| Crystal | Symmetry | System | Theory | Remark | Result | lab value |
|---|---|---|---|---|---|---|
| ordered W$_{0.5}$Mo$_{0.5}$S$_2$ | - | 2D sheet, under an in-plane biaxial strain of -0.75% | GFN1-xTB (tight binding) | doubtful | directionally averaged hole effective mass (harmonic mean) 1.276 m0 | - |
| Mo4Se7Te | Pm | +4.5% biaxial strain in the (001) plane | PBE+D3(BJ) | doubtful: the gap is so narrow that the bands may be inverted | directionally averaged hole effective mass (harmonic mean) 0.741 m0 | - |
| N2 Sr2 Zn1 | I4/mmm | +1% biaxial strain parallel to (100) | DFT-PBEsol | doubtful | directionally averaged hole effective mass (harmonic mean) 0.741 m0 | - |
| B1 N2 Sc1 | P3m1 | - | rev-vdW-DF2 | - | directionally averaged hole effective mass (harmonic mean) 1.108 m0 | - |
| Cd3 In2 O8 Sn1 | Cm | - | DFT-r2SCAN | - | directionally averaged hole effective mass (harmonic mean) 4.671 m0 | - |
| Cs1 H2 O4 Sb1 | P2$_1$ | - | PBE+D3(BJ) | doubtful | directionally averaged hole effective mass (harmonic mean) 8.207 m0 | - |
| BNbO4 | Cmmm | - | PBE+U | - | directionally averaged hole effective mass (harmonic mean) 0.558 m0 | - |
| S1 Se1 Sn1 | P3m1 | +1.6% biaxial strain parallel to (0001) | PBE+D3(BJ) | doubtful | directionally averaged hole effective mass (harmonic mean) 1.094 m0 | - |
| Li2 S1 | Fm$\bar{3}$m | in the unit cell of Li$_2$Se | PBE+D4 | - | directionally averaged hole effective mass (harmonic mean) 0.772 m0; G$_{Hill}$ 25.45 GPa; Hill Young's modulus E$_H$ 55.07 GPa; C11 62.21 GPa; C12 1.82 GPa | - |
| Ca2GaVO6 | P21/c | on the lattice of Ca2InVO6 | DFT-PBE | doubtful | directionally averaged hole effective mass (harmonic mean) 2.738 m0 | - |
| KNaMg2As2 | P4mm | -1.5% biaxial strain in the (100) plane | DFT-PBE | doubtful | directionally averaged hole effective mass (harmonic mean) 0.299 m0 | - |
| Sb2Te3 | Pnma | +2.4% uniaxial strain along [001], other dimensions held | optB88-vdW | doubtful | directionally averaged hole effective mass (harmonic mean) 1.703 m0 | unstrained Sb2Te3 (R-3m): hole mass 0.34 m_e (300 K) |